Computed values

bare Cu(111), reaction HCOOH → O2CH* + H* (by O-H scission), 0.88 nm² cell, gas at 10 Pa
functional: transition-state theory on r2SCAN+rVV10
remark: this method missed its lab check on sticking probabilities; assumes that the H is carried off
log10 of the net rate per site in s⁻¹ at 150 °C, ignoring competing reactions: 2.7
log10 of the net rate per site in s⁻¹ at 250 °C, ignoring competing reactions: 2.4
log10 of the net rate per site in s⁻¹ at 350 °C, ignoring competing reactions: 2.2
log10 of the net rate per site in s⁻¹ at 450 °C, ignoring competing reactions: 2.1